DFT results

B3LYP-D4/C-PCM run on the intermediate in the aqueous cleavage of the Mo-O bond of MoO2(OH)-OMoO2OH (a cluster model of MoO3) by H3PO4, 1 further explicit water, etchant at 1 mol/L, a path on which the metal first binds the new group; at this point: with the bond whole and a new group other than water on the metal finished: r(Mo–O_leaving) = 1.924 Å
B3LYP-D4/C-PCM run on transition state for cleaving the Mo-O bond of the MoO2(OH)-OMoO2OH cluster model of MoO3 with water in aqueous solution, 6 further explicit waters, in pure water, hydrolysis; at this point: Mo-O breaks finished: r(Mo–O_leaving) = 3.112 Å, unsigned wavenumber of the imaginary mode = 52 cm⁻¹
ωB97X-D3(BJ) run on reactant complex of the gas-phase silylation MoO2(acac)2 + SiH2Cl2 → MoO2(SiHCl2)(acac) + Hacac, singlet; Hacac: acetylacetone (enol), acac: acetylacetonate finished: Mo-O bond length (bond that breaks during the reaction) = 1.99 Å, Mayer bond order of the Mo–O bond broken in the reaction = 0.98, H-Si bond length (bond that breaks during the reaction) = 1.47 Å, Mayer bond order of the H–Si bond broken in the reaction = 0.94, molybdenum–silicon distance for the bond that the reaction forms = 4.12 Å, Mayer bond index of the Mo-Si bond that the reaction creates = 0.00